Computed values

| compound | symmetry | method | remark | mixing enthalpy with respect to Cmmm Nb5Pt and Cmmm Ta5Pt [meV/atom] |
|---|---|---|---|---|
| Ta2Nb3Pt | Cmmm, No. 65 | r2SCAN | doubtful: the cell and its end members may not have kept one structure | 18.27 |
| Ta3Nb2Pt | Cmmm | r2SCAN | doubtful: the cell and its end members may not have kept one structure | -22.64 |